Computed values

Mo-Pt-Ag compound MoPt2Ag [P4/mmm], neutral Pt on the Mo site, 32-atom simulation cell / HSE06 / density of states within about 0.4 eV of the Fermi energy 0.436 states/eV per atom
ordered Zr0.75Ti0.25O2 [Fmm2] / r2SCAN / cell length a 7.133 angstrom / unit cell dimension b 7.138 angstrom / length of lattice vector c 10.46 angstrom
Hf-Pd-Al compound HfPd4Al3 [R-3m] / PET-OMAD-S (machine-learned potential) / E_f -0.84 eV per atom
Si4C [R-3m], (11-20) surface, 5.2 Å film / PBEsol / electron work function 4.80 eV
Mo3B2 [P4/mbm], Li substituting for Mo (12-fold site), 1 in 18 / r2SCAN / cell length a 5.982 angstrom / length of lattice vector c 3.146 angstrom / ⟨dNN⟩ (dopant site, 12-fold coordination) 2.594 angstrom / change in cell volume per atom -1.313 %
iron aluminum germanide (Fe3AlGe), (10-11) slab, thickness: approx. 8 Å, indexing: ordered cell, substitution: Zn for outermost Al / r2SCAN / density of states within about 0.2 eV of the Fermi energy 0.616 states/eV per atom / spin polarisation of the electronic states near the Fermi level -28.40 % / maximum local spin moment 2.840 μ_B
strontium nickel copper silicide (SrNiCuSi) [R3m], (11-20) surface plane, thickness t = 8.1 Å / LDA / calculated bandgap energy 0.00 eV
tantalum tungsten oxide (Ta2W2O11) [R-3m], two-dimensional (2D) nanosheet, 1-layer / HISS / E_vac − E_CBM 5.57 eV
nickel bismuth telluride (Ni3Bi2Te2) [C2/m], (110) surface plane, thickness t = 11.3 Å / r2SCAN / E_surf 0.53 J m-2
Fe-Pt-Pd compound Fe5Pt4Pd [P2/m], (110) surface plane, thickness t = 9.2 Å / HSE06 / density of states within about 0.2 eV of the Fermi energy 0.285 states/eV per atom / spin polarisation of the electronic states near the Fermi level -28.72 % / maximum local spin moment 3.535 μ_B
ZrBrCl, substitutional Se impurity at the Cl site in a sheet, doped with 12.5% selenium / r2SCAN (remark: doubtful) / E_vac − E_VBM 4.75 eV
W-Mo compound W2Mo5 [I4/mmm], (101) surface plane, thickness t = 9.3 Å / r2SCAN / electron work function 3.85 eV
SrYPb6 [Fm-3m], neutral Sr-on-Y antisite, 32-atom cell / HLE17 / density of states within about 0.4 eV of the Fermi energy 0.469 states/eV per atom
WMoSSe3 [Pm], two-dimensional (2D) nanosheet, 1-layer / LDA (remark: doubtful) / E_vac − E_CBM 4.29 eV
chalcopyrite CuInTe2, substitutional W impurity at the In site, doped with 10% tungsten / DD-PBE0 / calculated width of the largest electronic gap close to EF 0.327 eV / calculated E_LUMO − E_HOMO 0.327 eV / net μ_spin per cell 1 μ_B / maximum local spin moment 0.685 μ_B; vs observed: undoped CuInTe2 (I-42d): band gap = 0.96 eV
Zr5AlSn3 [P63/mcm], neutral Sn interstitial, 36-atom cell, from the pure elements / r2SCAN+rVV10 (remark: doubtful: it includes the strain energy of another functional's geometry) / ΔEf 3.58 eV
Mg3V2O8 [Cmce] / evGW0@r2SCAN / calculated width of the largest electronic gap close to EF 6.601 eV / calculated E_LUMO − E_HOMO 6.601 eV; vs observed: optical gap = 3.85 eV (fundamental absorption boundary, optical absorption)
HfPt2S3Se3 [Cm] / optB86b-vdW / hole eff. mass (directional harmonic avg.) 0.300 m_0
MnCo4Ge6 [I-42m], (001) surface, 8.5 Å film / PBEsol / E_surf 1.69 J m-2
Ba-Ir-Sn compound BaIr2Sn2 [P4/nmm], (100) surface plane, thickness t = 4.5 Å / HSE06 (remark: doubtful) / electron work function 3.32 eV
magnesium tin indium selenide (MgSnIn4Se8) [R3m], neutral Se vacancy (next to 3 In and 1 Sn), 28-atom simulation cell / r2SCAN (remark: doubtful: the average over energy may be far from the value at the Fermi level itself, and can even change the other way) / density of states within about 0.4 eV of the Fermi energy 0.089 states/eV per atom
ordered Ta0.5Nb0.5C [P4/nmm], (100) surface plane, thickness t = 4.7 Å / PBEsol / E_surf 3.64 J m-2
Cs2Hg3Ge2S8 [P-1], neutral H at an interstitial site, 30-atom supercell, elemental reference states / MACE-MPA-0 (machine-learned potential) (remark: doubtful: it relaxed to a cell whose proportions differ from the given one's by over 8%) / ΔEf 0.08 eV
Ni2MnFe [C2] / HSE06 (remark: doubtful: it includes the strain energy of another functional's geometry) / E_f 0.07 eV per atom